Computed values

| compound | symmetry | case | theory | remark | result |
|---|---|---|---|---|---|
| Ge–H bond-breaking reaction between the OH⁻ anion and the Ge model cluster GeH$_2$(GeH$_3$)-H with water as solvent | - | reactants plus 3 explicit H2O, etchant conc. 1 M, direct non-adduct route | ωB97M-V/C-PCM//B3LYP-D4 | this method missed its lab check; the change with temperature is unreliable; rough, as its top isn't a saddle; ωB97M-V's barriers for Ge and SiGe are far above those from measured etch rates | lg(k/s⁻¹) per bond from Eyring theory at 80 °C and c(etchant) = 1 mol/L -6.6 |
| pristine TiN(100) | - | reaction Ru(tmm)(CO)3 → Ru(tmm)(CO)2* + CO* (Ru(tmm)(CO)3 = tricarbonyl(trimethylenemethane)ruthenium) at a full inhibitor layer of 1,2,4-triazole (bound by triazole → C2H2N3* + ½ H2; 5.6 per nm²), less one molecule per cell,, A = 1.78 nm² per cell | rev-vdW-DF2//r2SCAN+rVV10 | not checked against measurements; a higher saddle may lie on the way; an unconfirmed saddle; its electronic state is in doubt | transition-state level, with the zero of energy at the separated reactants 1.16 eV; activation energy from the adsorbed state 1.87 eV; increase in TS energy caused by the inhibitor, relative to the uninhibited surface, each at its best site 1.46 eV |
| β-ZrF$_4$(100) surface | - | ligand transfer F* + SiHCl(CH3)2 → Cl* + SiHF(CH3)2, which hands Cl to a top Zr atom (originally bonded to 6 F), surface area of 1.54 nm² per cell | transition-state theory on RPBE//r2SCAN+rVV10 | r2SCAN+rVV10 missed its lab check on barriers | log10 of the rate per vacant site in s⁻¹ for barrier crossing from the gas phase, 1 Torr and 150 °C -14.2; log10 of the rate per vacant site in s⁻¹ for barrier crossing from the gas phase, 1 Torr and 250 °C -11.5; log10 of the rate per vacant site in s⁻¹ for barrier crossing from the gas phase, 1 Torr and 350 °C -9.7 |
| an isolated pair of neutral S and Zr atoms | - | lowest electronic state found, relative to the separate atoms | scalar-relativistic Hartree-Fock | not checked against measurements | two-body interaction energy at 0.2 Å separation 11618.6 eV; two-body interaction energy at 0.25 Å separation 7111.9 eV; two-body interaction energy at 0.3 Å separation 4650.8 eV; two-body interaction energy at 0.35 Å separation 3226.6 eV; two-body interaction energy at 0.4 Å separation 2332.4 eV; two-body interaction energy at 0.45 Å separation 1676.2 eV |
| amorphous indium gallium zinc oxide with an atomic ratio of In:Ga:Zn = 4:1:1 | - | In atom (bonded to 6 O; to 5 O without the defect; 2.72 Å from the defect) at interstitial H (charge +1; as a hydroxyl; nearest metals In at 2.7 Å, In at 2.7 Å, In at 2.8 Å, In at 3.0 Å and In at 3.1 Å) | r²SCAN | such values missed their lab check, which had only other elements; a learned potential made the glass; the structure isn't a minimum in HSE06; includes a lasting rearrangement of the glass; the sign means little, as η is near 1 | ¹¹⁵In NQCC (C_Q) -101 MHz; asymmetry parameter of the nuclear quadrupole interaction 0.96 |
| Ga dangling bond back-bonded to three N atoms near the interface of SiO$_2$ on the polar faces of Al$_{0.25}$Ga$_{0.75}$N | - | 0.6 Å into the Al0.25Ga0.75N from interface 1, the metal face, (0001), of Al0.25Ga0.75N against SiO2, total charge 0, reaction: Ga• + HCl → Ga-Cl + H | LC-ωPBE | one path at one site in one model; the released atom ends up bonded, not free; an end point may not be fully relaxed; may include a change elsewhere in the stack; more than one step, with one saddle converged; the path dips below its start; not checked against measurements | forward activation energy 0.37 eV |
| O vacancy with one H inside, in amorphous InGaO (cation ratio In:Ga = 3:1) | - | E$_F$ − E$_{CBM}$ = 0, vs. ½O$_2$ and ½H$_2$ | HSE06 (relaxed in HSE06) | a learned potential made the glass; not checked against measurements | site-to-site variation (standard deviation) of ΔH$_f$ for the defect with charge +1 0.38 eV |
| reaction of Al(CH$_3$)$_3$ with HI to form Al(CH$_3$)$_2$I and CH$_4$ in the gas phase | - | - | PW6B95-D3(BJ)//ωB97X-D3(BJ) | - | enthalpy of reaction at 298 K -165.1 kJ/mol |
| the reaction cyclo[CH(SiCl3)CHCHCHCH]* → cyclo[CH(SiCl2)CHCHCHCH]* + Cl* on Si-terminated PtSi(011) (axes b < a < c) | - | - | r2SCAN+rVV10//rev-vdW-DF2 | the same calculation in rev-vdW-DF2 missed its lab check | activation energy (E$_a$) relative to the adsorbed reactant state 1.12 eV; apparent activation energy relative to the gas-phase reactant -1.40 eV |
| amorphous Si4O5N2 | - | one CO molecule, at one cell's bottleneck, in a ring of 6 Si, 1 N and 5 O atoms, centred 1.98 Å from the nearest atom of the undisturbed glass, closest contact C to O 2.39 Å, at the transition state | r2SCAN+rVV10 | a learned potential made the glass; for the intact gas, which may also react with the glass | atoms-in-molecules (AIM) net molecular charge -0.06 e; molecular bond length 1.146 Å; largest shift in position of a host atom 0.50 Å; strain energy E$_{strain}$ of the host glass 0.58 eV |
| amorphous MoO3 with 4.1 OH per nm² (a model of molybdenum's native oxide) | - | reaction Hf(NO3)4 → Hf(NO3)3* + NO3*, 1.46 nm² cell | HSE06-D3(BJ)//r2SCAN+rVV10 | not checked against measurements; one patch of a glass that a learned potential made | energy change of reaction from isolated reactants to adsorbed products 0.49 eV |
| β-Si$_3$N$_4$(0001) slab terminated by 6.0 NH$_2$ and 6.0 NH per square nanometer of surface | - | C atom (in C12H27HfO3; bonded to 3 H and C; one of 9 alike) of the adsorbed product of the step N-H* + Hf(OtBu)4 → N-Hf(OtBu)3* + tBuOH, coverage 0.67 × 10¹⁴ cm⁻² | HSE06 ΔSCF on r2SCAN+rVV10 geometries | not checked against measurements; the product may have lower forms | core-level C 1s binding-energy shift (relative to C bonded to 3 H and C in gaseous Hf(OtBu)4) -1.10 eV |
| substrate-free ZrO$_2$ film with a thickness of 8 cation layers, cut parallel to the (110) plane of the polar Pca21 crystal | - | polar c axis, optimized in-plane lattice constants, as-cut surface areas used, unpassivated | HSE06 on r2SCAN+rVV10 geometries | not checked against measurements; the k-mesh can miss a band edge | E$_{ea}$ relative to the bulk conduction-band edge (mean of both sides) 1.35 eV |
| InGaZnO$_4$ quenched into the amorphous state at 3 K ps⁻¹ | - | Zn atom (bonded to 4 O; 3.68 Å from the defect) at an O vacancy (charge +2; the missing O was bonded to 2 In, 1 Ga and 1 Zn; nearest metals Zn at 2.0 Å, In at 2.4 Å, Ga at 2.6 Å, In at 2.8 Å and Zn at 3.2 Å) | r²SCAN | such values missed their lab check; a learned potential made the glass | ⁶⁷Zn quadrupolar coupling constant C_Q -20.5 MHz; asymmetry parameter of the nuclear quadrupole interaction 0.78 |
| isolated neutral Be–K atom pair | - | zero of energy at infinitely separated atoms, lowest electronic state obtained | scalar-relativistic CCSD(T) | not checked against measurements | two-body interaction energy at 0.3 Å separation 836.4 eV; two-body interaction energy at 0.35 Å separation 585.1 eV; two-body interaction energy at 0.4 Å separation 421.6 eV; two-body interaction energy at 0.45 Å separation 313.3 eV; two-body interaction energy at 0.5 Å separation 240.1 eV; two-body interaction energy at 0.6 Å separation 152.9 eV |
| HfZrO4 | Pc | Al on Zr's site, polar orthorhombic phase, Hf and Zr in alternate (001) planes, charge +1, spin 1, about C1 symmetry, nucleus: O with 1 Al at 1.95 Å, 1 Zr at 2.05 Å and 1 Hf at 2.19 Å, 2.4 Å from the atom with the most spin | r2SCAN on HSE06 geometries | a lower, rearranged state exists; in a test radical the isotropic part was over 25% off the all-electron value | a$_{iso}$(¹⁷O) -20.2 MHz; ¹⁷O axial hyperfine parameter b with A∥ = a + 2b -12.0 MHz |
| gaseous Mo(CO)2(CNMe) | - | name: dicarbonyl(methyl isocyanide)molybdenum | ωB97X-D3(BJ) | - | zero-point energy 1.756 eV |
| bare WC(0001), ending in W | - | MoCl5 adsorbed on a full inhibitor layer of aniline (bound by aniline → C6H6N* + ½ H2; 3.4 per nm²), A = 0.88 nm² per cell | rev-vdW-DF2//r2SCAN+rVV10 | not checked against measurements; the adsorbed precursor is ionized, so this holds only at about one per cell | molecular E$_{ads}$, negative for exothermic adsorption -2.03 eV |
| the gas-phase dissociative ionization e⁻ + W(CO)5(PH3) → W(CO)5⁺ + PH3 + 2 e⁻ | - | - | B2GP-PLYP-D3(BJ)//ωB97X-D3(BJ) | not checked against measurements | thermodynamic threshold energy at 0 K 10.27 eV |
| hydrogen-free silicon oxycarbide glass with 9 atomic percent carbon (simulated as Si$_{42}$C$_{10}$O$_{64}$) | - | reaction Si-O + HCl → Si-Cl + H-O of one molecule with one Si-O bond, average of 3 typical bonds | rev-vdW-DF2 on r2SCAN+rVV10 geometries | barely checked against measurements; the glass is a bond-switching model; probably about 0.2 eV too low, to judge by coupled cluster on molecules; at some sites the attacked bond doesn't fully break | energy of the transition state with respect to the separated reactants (free molecule and glass) 1.72 eV; activation energy relative to the molecule's lowest-energy state next to the bond 1.68 eV |
| the (41-54) twin boundary in hcp Ru | - | - | r²SCAN | this method missed its lab check | interfacial energy of the grain boundary 2.171 J/m^2; excess volume per unit interface area 0.29 Å |
| substitutional CO on the N site in a freestanding h-BN monolayer | - | - | dielectric-dependent range-separated hybrid r2SCAN | - | thermodynamically stable charge state with the Fermi level at mid-gap 0.00 e; highest stable charge state 1 e; stable charge state, min. -1 e |
| Si(001)-(2×1) with SB steps having rebonded edges and H passivation away from the reaction site | - | reaction SiH3Cl(g) → SiH3* + Cl* (dissociative adsorption) at two neighbouring rebonded atoms at a step's foot (bare Si and bare Si), A = 4.73 nm² per surface cell | transition-state theory on r2SCAN+rVV10 | this method missed its lab check on barriers | base-10 logarithm of the rate constant (s⁻¹) at 800 °C, with the adsorbed state as the initial state 10.5 |
| CaCu5-type YCu$_5$ | - | r²SCAN geometry | r2SCAN + spin-orbit coupling | - | ρ₀λ product along a (constant mean free path approximation) 13.6 ×10⁻¹⁶ Ω m²; (ρ₀λ)_c, constant mean free path 6.16 ×10⁻¹⁶ Ω m²; resistivity times electron mean free path (same λ for all states, from the directional mean of the conductivity) 9.69 ×10⁻¹⁶ Ω m² |